Computed values

When Zr₂AgGa₂ [#12] is calculated with r2SCAN, the absorptive part of the interband relative permittivity at 0.5 eV is 53, the absorptive part of the interband relative permittivity at 0.75 eV is 45, the absorptive part of the interband relative permittivity at 1 eV is 37, the absorptive part of the interband relative permittivity at 1.25 eV is 29, the absorptive part of the interband relative permittivity at 1.5 eV is 23 and the absorptive part of the interband relative permittivity at 2 eV is 15.

When Pt₂ZnAl₃ [#26] is calculated with r2SCAN, the absorptive part of the interband relative permittivity at 3 eV is 19 and the absorptive part of the interband relative permittivity at 5 eV is 8.3.